a ferroelectric Pca2_1 Hf$_{0.5}$Zr$_{0.5}$O$_2$(111) film sandwiched between Ru(0001) electrodes under short-circuit conditions (6 cation planes thick, ordered alloy, hcp Ru strained to fit the film, abrupt single-domain model, polarization counted from cubic fluorite, with 1/2 N added for each outermost cation at its top interface, polarized toward the top interface, at the interface that the polarization points away from) was studied in r2SCAN+rVV10 (remark: not checked against measurements), where its number of contacts per unit area between film O and electrode Ru atoms equals 11.0 per nm², its shortest distance from a film oxygen atom to an electrode ruthenium atom equals 1.98 Å, its mean contact distance between the film's oxygen and the electrode's ruthenium atoms equals 2.18 Å, its number of contacts per unit area between film Zr and electrode Ru atoms equals 17.7 per nm², its shortest distance from a film zirconium atom to an electrode ruthenium atom equals 2.97 Å and its mean contact distance between the film's zirconium and the electrode's ruthenium atoms equals 3.45 Å.

Within r2SCAN+rVV10, tetragonal-phase (P4mm) BaTiO$_3$(001) with RuO$_2$-terminated SrRuO$_3$(001) top and bottom contacts shorted together (21 cation planes thick, ending in BaO, cubic perovskite SrRuO3 strained to fit the film, abrupt single-domain model, at the interface that the polarization points toward) (remark: not checked against measurements) is found to have a number of contacts per unit area between film O and electrode Ru atoms of 6.4 per nm², a shortest distance from a film oxygen atom to an electrode ruthenium atom of 2.06 Å, a mean contact distance between the film's oxygen and the electrode's ruthenium atoms of 2.06 Å, a number of contacts per unit area between film Ba and electrode O atoms of 25.4 per nm², a shortest distance from a film barium atom to an electrode oxygen atom of 2.80 Å and a mean contact distance between the film's barium and the electrode's oxygen atoms of 2.80 Å.